Calculated properties

According to r2SCAN on r2SCAN+rVV10 geometries, a freestanding Hf0.5Zr0.5O2 membrane with (100) faces and 8 cation layers, derived from the tetragonal P42/nmc polymorph (indexing cell 3.6 × 3.6 × 5.2 Å, Hf–Zr alternating-plane order, faces terminated with 1 × (2 N in place of 3 O) each per 37 Å² cell) (remark: not checked against measurements) has an energy of the crystal that it was cut from relative to the bulk monoclinic (P21/c) phase of 113.7 meV per cation.